nickeline (NiAs) (P63/mmc), -3% biaxial strain in the (0001) plane | MACE-MPA-0 (machine-learned potential) | softest optical mode frequency at q = 0 (negative if unstable) 112.7 cm⁻¹
RbBr (#221), lattice fixed to that of CsBr | r2SCAN | average distance from each atom to its closest neighbor 3.746 angstrom | mean Rb-site bond distance (CN = 8) 3.746 angstrom
ScPb<sub>2</sub>TaO<sub>6</sub> (#25) | PBE | cell volume per atom 14 Å³ per atom
SnSiO<sub>4</sub> (#65), (100)-plane biaxial strain: -3% | PBE | E<sub>strained</sub> − E<sub>unstrained</sub> 30.29 meV/atom | mean in-plane normal stress in the tension-positive convention -16.70 GPa